Simulation summary

CH3C(O)2CHC(CH2)O(ads) → CH3C(O)2CHC(CH)O(ads) + H(ads) on the Mo(110) surface was studied in harmonic transition-state theory on RPBE//rev-vdW-DF2, where its 200 °C forward rate constant, log10(k/s⁻¹) equals 6.2, its 300 °C forward rate constant, log10(k/s⁻¹) equals 7.4, its 400 °C forward rate constant, log10(k/s⁻¹) equals 8.3 and its log10(k_rev/s⁻¹) at 300 °C, per site at unit coverages equals 4.0.

Within harmonic transition-state theory on r2SCAN+rVV10//rev-vdW-DF2, CH2NH2(ads) → CH2NH(ads) + H(ads) on the Ru(10-15) surface (remark: the same calculation in rev-vdW-DF2 missed its lab check on barriers) is found to have a 200 °C forward rate constant, log10(k/s⁻¹) of 3.5, a 300 °C forward rate constant, log10(k/s⁻¹) of 5.2, a 400 °C forward rate constant, log10(k/s⁻¹) of 6.4 and a log10(k_rev/s⁻¹) at 300 °C, per site at unit coverages of 1.0.